a rhombohedral-stacked WS<sub>2</sub> bilayer in the AbA BcB configuration (ε<sub>xx</sub> = ε<sub>yy</sub> = -4%, atomic planes listed from the bottom, A/B/C for anions and a/b/c for cations) was studied in optB86b-vdW (remark: not checked against measurements; sensitive to the choice of valence shells), where its interlayer spacing between the facing atomic planes equals 3.124 Å.
Within optB86b-vdW, bilayer α-In<sub>2</sub>Se<sub>3</sub> with AbBcA BaCcB stacking (tetrahedral sides facing away from each other) (ε<sub>xx</sub> = ε<sub>yy</sub> = -2%, atomic planes listed from the bottom, A/B/C for anions and a/b/c for cations) (remark: not checked against measurements; a layer's own planes slip at some shifts, so it may keep its form only by symmetry; sensitive to the choice of valence shells) is found to have an interlayer spacing between the facing atomic planes of 2.986 Å.
Within rev-vdW-DF2, the SeWS/SWSe bilayer of Janus WSSe in the AbA BcB configuration (site letters run upward through the stack, cations lowercase and anions uppercase) (remark: not checked against measurements; sensitive to the choice of valence shells) is found to have an interlayer spacing between the facing atomic planes of 3.009 Å.
a MoSSe/MoSe<sub>2</sub> heterobilayer with AbA BaB stacking (MoSSe on top, Se-Mo-S from bottom to top) (stacking written from the bottom layer up, anion sites capitalized, lattice mismatch fully accommodated by strain) was studied in rev-vdW-DF2 (remark: not checked against measurements; sensitive to the choice of valence shells), where its interlayer spacing between the facing atomic planes equals 3.177 Å.
Within rev-vdW-DF2, an anti-aligned SnSe<sub>2</sub> bilayer in the AbC AcB registry (P = 4 GPa along the layer normal, ABC notation starting at the bottom, uppercase for anion sites) (remark: not checked against measurements; sensitive to the choice of valence shells) is found to have an interlayer spacing between the facing atomic planes of 2.451 Å.
Within rev-vdW-DF2, a parallel bilayer of BN in Ab Bc stacking (at +4% biaxial strain, sites lettered from the bottom, anions in capitals) (remark: not checked against measurements; sensitive to the choice of valence shells) is found to have an interlayer spacing between the facing atomic planes of 3.284 Å.
an antiparallel bilayer of CdI2-type PbCl2 on InSe in AbbA BaC stacking (sites lettered from the bottom, anions in capitals, strained to a common lattice) was studied in optB86b-vdW (remark: not checked against measurements; sensitive to the choice of valence shells), where its interlayer spacing between the facing atomic planes equals 2.971 Å.
Within rev-vdW-DF2, an antiparallel bilayer of H-MoTe2 in AbA BaB stacking (sites lettered from the bottom, anions in capitals) (remark: not checked against measurements; sensitive to the choice of valence shells) is found to have an interlayer spacing between the facing atomic planes of 3.402 Å.
an anti-aligned PtS<sub>2</sub> bilayer in the AbC AcB registry (P = 1 GPa along the layer normal, ABC notation starting at the bottom, uppercase for anion sites) was studied in r2SCAN+rVV10 (remark: not checked against measurements), where its interlayer spacing between the facing atomic planes equals 2.785 Å, its electrostatic potential step (vacuum above minus below) equals 117.7 mV, its interlayer shear mode of rigid layers equals 22.3 cm-1, its interlayer breathing mode of rigid layers equals 35.3 cm-1, its mean electrostatic potential at the upper layer's atoms minus the lower's equals 110.0 mV and its electron transfer from the lower layer to the upper equals -4.31 ×10¹² cm⁻².
an antiparallel bilayer of MoS2 in AbA BaB stacking (site letters run upward through the stack, cations lowercase and anions uppercase) was studied in r2SCAN+rVV10, where its interlayer spacing between the facing atomic planes equals 3.124 Å, its interlayer shear mode of rigid layers equals 21.2 cm-1 and its interlayer breathing mode of rigid layers equals 37.6 cm-1.
Within r2SCAN+rVV10, the AbBcA BaCcB configuration of double-layer Ga<sub>2</sub>S<sub>3</sub> (α-In<sub>2</sub>Se<sub>3</sub> structure type, outer cations tetrahedral, inner cations octahedral) (site letters run upward through the stack, cations lowercase and anions uppercase) (remark: not checked against measurements) is found to have an interlayer spacing between the facing atomic planes of 3.147 Å, an electrostatic potential step (vacuum above minus below) of 21.9 mV, an interlayer shear mode of rigid layers of 15.8 cm-1, an interlayer breathing mode of rigid layers of 28.5 cm-1, a mean electrostatic potential at the upper layer's atoms minus the lower's of 20.1 mV and an electron transfer from the lower layer to the upper of -0.60 ×10¹² cm⁻².
Within rev-vdW-DF2, an anti-aligned SnS<sub>2</sub> bilayer in the AbC AcB registry (P = 8 GPa along the layer normal, ABC notation starting at the bottom, uppercase for anion sites) (remark: not checked against measurements; sensitive to the choice of valence shells) is found to have an interlayer spacing between the facing atomic planes of 2.297 Å.
a bilayer of GaSe-type Ga2SSe (Se-Ga-Ga-S from the bottom) on H-MoTe2 in AbA BccB stacking (sites lettered from the bottom, anions in capitals, strained to a common lattice) was studied in LDA (remark: not checked against measurements), where its interlayer spacing between the facing atomic planes equals 3.208 Å, its electrostatic potential step (vacuum above minus below) equals -208.3 mV, its interlayer shear mode of rigid layers equals 17.0 cm-1 and its interlayer breathing mode of rigid layers equals 26.6 cm-1.
Within rev-vdW-DF2, an antiparallel bilayer of PtSe2 on HfS2 in AbC AcB stacking (sites lettered from the bottom, anions in capitals, strained to a common lattice) (remark: not checked against measurements; sensitive to the choice of valence shells) is found to have an interlayer spacing between the facing atomic planes of 3.024 Å.
Within r2SCAN+rVV10, a parallel bilayer of WSi2N4 on MoSi2N4 in AbBcBbA BcCaCcB stacking (stacking written from the bottom layer up, anion sites capitalized, lattice mismatch fully accommodated by strain) (remark: not checked against measurements) is found to have an interlayer spacing between the facing atomic planes of 2.994 Å, an electrostatic potential step (vacuum above minus below) of 133.1 mV, an interlayer shear mode of rigid layers of 17.1 cm-1, an interlayer breathing mode of rigid layers of 31.3 cm-1 and an electron transfer from the lower layer to the upper of -2.69 ×10¹² cm⁻².
a parallel bilayer of WSe2 in AbA BcB stacking (sites lettered from the bottom, anions in capitals) was studied in LDA (remark: not checked against measurements), where its interlayer spacing between the facing atomic planes equals 3.078 Å, its electrostatic potential step (vacuum above minus below) equals -66.7 mV, its interlayer shear mode of rigid layers equals 16.5 cm-1, its interlayer breathing mode of rigid layers equals 25.5 cm-1, its splitting of the top two valence bands at K equals 78 meV and its mean electrostatic potential at the upper layer's atoms minus the lower's equals -63.8 mV.